Calculated properties

the reaction CHCOH* → COH* + CH* on Rh(111) was studied in r²SCAN+rVV10//rev-vdW-DF2 (remark: the same calculation in rev-vdW-DF2 missed its lab check; no saddle, as the path falls straight to the products; the slab's lower magnetic state isn't used), where its E$_{max}$(proposed path) − E(adsorbed reactant) equals 0.40 eV and its peak energy of the proposed reaction pathway with respect to the gaseous reactant equals -3.42 eV.
the reaction AlI2* → AlI* + I* on Mo(321) was studied in r²SCAN+rVV10//rev-vdW-DF2 (remark: the same calculation in rev-vdW-DF2 missed its lab check; a bond is so stretched that an adsorbate may be little more than its pieces; no saddle, as the path falls straight to the products; the top lies below the separated reactants or products), where its E$_{max}$(proposed path) − E(adsorbed reactant) equals -0.01 eV.
the reaction Ru(cyclo[CH2CHCHCHCHCH])(cymene)* → Ru(cymene)* + cyclo[CH2CHCHCHCHCH]* on Ru(0001) (cymene: p-cymene) was studied in rev-vdW-DF2 (remark: this method missed its lab check; the barrier may be far too high, as the path may not begin at the reactant's lowest pose; no saddle, as the path falls straight to the products), where its E$_{max}$(proposed path) − E(adsorbed reactant) equals 1.03 eV.
Within RPBE//rev-vdW-DF2, the elementary step Al(CH$_{3}$CH(CH$_{2}$)CH$_{3}$)(CH$_{3}$O)* → CH$_{3}$CH(CH$_{2}$)CH$_{3}$* + Al(CH$_{3}$O)* on Al$_{3}$Ta(110) with Al termination (remark: no saddle, and the path may rise further) is found to have an E$_{max}$(proposed path) − E(adsorbed reactant) of 1.02 eV.
SiH$_{3}$F* → SiH$_{2}$F* + H* on Ir(211) was studied in r²SCAN+rVV10//rev-vdW-DF2 (remark: the same calculation in rev-vdW-DF2 missed its lab check; it probably has a faster way to split; no saddle was found on the path; the top lies below the separated reactants or products), where its E$_{max}$(proposed path) − E(adsorbed reactant) equals -0.01 eV and its peak energy of the proposed reaction pathway with respect to the gaseous reactant equals -0.47 eV.
SiH$_{2}$* → SiH* + H* on the Si-terminated (10-11) surface of hexagonal MoSi$_{2}$ was studied in r²SCAN+rVV10//rev-vdW-DF2 (remark: the same calculation in rev-vdW-DF2 missed its lab check; no saddle was found on the path), where its E$_{max}$(proposed path) − E(adsorbed reactant) equals 0.01 eV.
Within optB88-vdW//rev-vdW-DF2, the reaction Ta((CH3)3CN)* → Ta* + (CH3)3CN* on N-terminated ε-TaN(10-11) (remark: the same calculation in rev-vdW-DF2 missed its lab check; no saddle, and the path may rise further) is found to have an E$_{max}$(proposed path) − E(adsorbed reactant) of 1.09 eV.
Within r²SCAN+rVV10//rev-vdW-DF2, the loss of one H atom from adsorbed SiH$_{2}$I$_{2}$ to the Co/Si-terminated CoSi$_{2}$(110) surface, leaving SiHI$_{2}$* and H* (remark: the same calculation in rev-vdW-DF2 missed its lab check; it probably has a faster way to split; no saddle was found on the path) is found to have an E$_{max}$(proposed path) − E(adsorbed reactant) of 0.26 eV and a peak energy of the proposed reaction pathway with respect to the gaseous reactant of -0.80 eV.